{"formula": "Ta4SiS2", "sg": "I4/mcm", "xc": "r²SCAN", "ΔE_f [eV atom⁻¹]": -0.40}
{"formula": "MgTi3N4", "sg": "Pm-3m", "case": "(100) surface", "xc": "the study of adsorption in HSE06+D4 (starting from r2SCAN's structures)", "remark": "on one of two sides that nearly tie", "O adsorption energy (HSE06+D4) [eV]": -0.05}
{"formula": "CuAlSn2P4", "sg": "I-4", "xc": "r²SCAN", "volumetric mass density [g/cc]": 4.26, "E_hull (compound itself excluded from the hull) [meV per atom]": 0, "cohesion energy [eV atom⁻¹]": 3.72}
{"formula": "Ba2PdO2Cl2", "sg": "I4/mmm", "xc": "r2SCAN+rVV10", "B_0 [GPa]": 69}
{"formula": "Ca4V9C19", "sg": "Cmmm", "xc": "r²SCAN", "volumetric mass density [g/cc]": 3.91, "E_hull (compound itself excluded from the hull) [meV per atom]": 155, "cohesion energy [eV atom⁻¹]": 6.37, "total density of states (TDOS) at E_F [per eV per atom]": 0.40}
{"formula": "Ni2In2O7", "sg": "Fd-3m", "xc": "HSE", "calculated E_g [eV]": 2.35}
{"formula": "Ti8IrTaO20", "sg": "I-4", "xc": "r²SCAN", "B_0 [GPa]": 181}
{"formula": "Y3Pt8Ga6", "sg": "P-6m2", "xc": "r²SCAN", "volumetric mass density [g/cc]": 12.22, "E_hull (compound itself excluded from the hull) [meV per atom]": 99, "cohesion energy [eV atom⁻¹]": 5.33, "total density of states (TDOS) at E_F [per eV per atom]": 0.36}
{"formula": "Zn5Al18O32", "sg": "R3m", "xc": "HSE", "atomic volume [Å³ per atom]": 9.4}
{"formula": "Ge2SiO6", "sg": "P42/mnm", "xc": "HSEsol", "atomic volume [Å³ per atom]": 8.6}
{"formula": "Sc2SbSe", "sg": "Fd-3m", "xc": "r²SCAN", "B_0 [GPa]": 77}
{"formula": "Nd12Pt7In", "sg": "I4/mcm", "xc": "r²SCAN", "ΔE_f [eV atom⁻¹]": -0.99}